Calculated properties

With HSE06 on r²SCAN geometries, we obtain for an O atom (bonded to 2 In and 1 Ga; to 2 In, 1 Ga and 1 Zn without the defect; 3.99 Å from the defect) at interstitial H (charge -1; as a hydroxyl; nearest metals Ga at 2.4 Å, In at 2.5 Å, Zn at 2.7 Å, In at 2.9 Å and In at 3.0 Å) in amorphous InGaZnO4 of low density (4.75 g/cm³) (remark: such values missed their lab check; a learned potential made the glass; metals trap two of the electrons, and in HSE06 such forms are almost never as stable as charge +1) a quadrupole coupling C_Q of ¹⁷O of 2.66 MHz.